Formula; Space group; expt.; Theory; Formation energy [eV/atom]
CuSi2P3; #9; -; r2SCAN+rVV10; -0.27
Cu2CoSiO5; #15; -; r2SCAN+U; -1.48
Sc3IrZn2; #164; -; r2SCAN; -0.69
NaLuO2; #166; -; r2SCAN; -3.06
MnPd6Sb; #123; -; r2SCAN; -0.39
Ni2PdS4; #74; -; r2SCAN+rVV10; -0.44
NiZr2N2; #139; -; PBEsol; -1.55
Sc3CBi; #221; -; r2SCAN; -0.77
BaZn2O3; Cmc21; -; vdW-DF3-opt2; -2.00
CaV2O6; #12; formation enthalpy = -2335.5 kJ/mol (298 K); HSE06; -2.69
Ti2V3C4; #12; -; r2SCAN; -0.74
Sr2ZnTeO6; R-3; -; r2SCAN+U; -2.32